Calculations on Mn6Bi2P [P-62m, hexagonal] with r2SCAN yield a ΔH_f of -0.05 eV per atom. With PET-MAD-S 1.6 (machine-learned potential), we obtain for VMoSiC3 [P3m1, trigonal] a ΔH_f of 0.11 eV per atom. With HSE06, we obtain for MgMnSi [P4/nmm, tetragonal] (-1.2% uniaxial strain along [001]) a DOS near E_F (about ±0.2 eV) of 0.291 states/eV per atom, a spin polarisation of the electronic states near the Fermi level of 8.79 % and a highest spin moment of any atom of 3.340 μ_B. With r2SCAN-L, we obtain for Ca2AlGaN2 [I-4m2, tetragonal] (remark: doubtful: it includes the strain energy of another functional's geometry) a ΔE relative to the P4mm configuration of 3.154 meV per atom. With MACE-MPA-0 (machine-learned potential), we obtain for CoPt4Ni8 [C2/m, monoclinic] a ΔH_f of -0.07 eV per atom. With BEEF-vdW, we obtain for FeCoPd4Ni10 [C2/m, monoclinic] (-0.5% uniaxial strain along [010]) a DOS near E_F (about ±0.4 eV) of 1.221 states/eV per atom, a spin polarisation of the electronic states near the Fermi level of -57.57 % and a highest spin moment of any atom of 2.742 μ_B. Calculations on Nb3TiGe2Sn2 [P3m1, trigonal] with OFR2 yield a DOS near E_F (about ±0.2 eV) of 0.490 states/eV per atom. With OFR2, we obtain for CTe2 [R-3m, rhombohedral] a harmonic average of the effective mass of holes over crystal directions of 0.594 m_e.